First-principles data

triclinic AlAs2K3 in P-1, no. 2, potassium interstitial; r2SCAN+rVV10 with HSE06 band edges; unpaired electrons (charge +1): 0.00; unpaired electrons (charge 0): 1
monoclinic O9Te2V2 in P21/c, no. 14, tellurium on the vanadium site, on the 4e position, fractional coordinates -0.0, 0.25, 0.04; r2SCAN with HSE06 band edges; unpaired electrons (charge +1): 0.00; unpaired electrons (charge 0): 1; unpaired electrons (charge -1): 0.00
double perovskite DyNbO6Sr2, niobium-site titanium; r2SCAN with HSE06 band edges (remark: further charges may be stable); unpaired electrons (charge +1): 0.00; unpaired electrons (charge 0): 1; unpaired electrons (charge -1): 0.00
tetragonal BaO2 in I4/mmm, no. 139, oxygen-site nitrogen; r2SCAN with HSE06 band edges; unpaired electrons (charge +1): 0.00; unpaired electrons (charge 0): 1; unpaired electrons (charge -1): 0.00
cubic BP, phosphorus on the boron site; r2SCAN with HSE06 band edges (remark: further charges may be stable); unpaired electrons (charge +2): 0.00; unpaired electrons (charge +1): 1; unpaired electrons (charge 0): 0.00
Ca11Al14O32 in C2, N on O's site, site 4c at 0.15 0.55 0.44; r2SCAN with HSE06 band edges; unpaired electrons (charge +1): 2; unpaired electrons (charge 0): 1; unpaired electrons (charge -1): 0.00
baddeleyite-type HfO2, hafnium-site copper; r2SCAN with HSE06 band edges (remark: further charges may be stable); unpaired electrons (charge +3): 0.00; unpaired electrons (charge +2): 1; unpaired electrons (charge -2): 1; unpaired electrons (charge -3): 0.00
rhombohedral GaInO4Zn in R3m, no. 160, zinc-site beryllium; r2SCAN with HSE06 band edges (remark: further charges may be stable); unpaired electrons (charge +3): 1; unpaired electrons (charge +1): 1; unpaired electrons (charge 0): 0.00
W7MoSe16 in P-6m2, F on Se's site, site 6n at 0.5 0.5 0.37; r2SCAN+rVV10 with HSE06 band edges; unpaired electrons (charge +1): 0.00; unpaired electrons (charge 0): 1; unpaired electrons (charge -1): 0.00
scheelite-type O4ScV, oxygen interstitial; r2SCAN with HSE06 band edges; unpaired electrons (charge +2): 0.00; unpaired electrons (charge +1): 1; unpaired electrons (charge 0): 0.00; unpaired electrons (charge -2): 0.00
hexagonal O9Si3SnSr in P-6c2, no. 188, oxygen-site nitrogen, 6k position, fractional coordinates 0.42, 0.29, 0.25; r2SCAN with HSE06 band edges (remark: further charges may be stable); unpaired electrons (charge 0): 1; unpaired electrons (charge -1): 0.00
monoclinic AgAuCl4 in C2/c, no. 15, gold interstitial; r2SCAN+rVV10 with HSE06 band edges (remark: further charges may be stable); unpaired electrons (charge +1): 0.00; unpaired electrons (charge 0): 1
monoclinic NbS3 in P21/c, no. 14, sulfur-site phosphorus, on the 4e position, fractional coordinates 0.13, 0.07, 0.92; r2SCAN+rVV10 with HSE06 band edges; unpaired electrons (charge +1): 0.00; unpaired electrons (charge 0): 1; unpaired electrons (charge -1): 0.00
In2AsP in I-42d, O on As's site; r2SCAN+rVV10 with HSE06 band edges; unpaired electrons (charge +1): 0.00; unpaired electrons (charge 0): 1
tetragonal MgO6Sr2W, oxygen-site nitrogen, on the 4e position, fractional coordinates 0, 0, 0.26; r2SCAN with HSE06 band edges (remark: further charges may be stable); unpaired electrons (charge +3): 0.00; unpaired electrons (charge +2): 1; unpaired electrons (charge 0): 1; unpaired electrons (charge -1): 0.00
monoclinic AlCu2GaS2Se2 in C2, no. 5, vacant gallium site; r2SCAN with HSE06 band edges (remark: further charges may be stable); unpaired electrons (charge 0): 1; unpaired electrons (charge -2): 1; unpaired electrons (charge -3): 0.00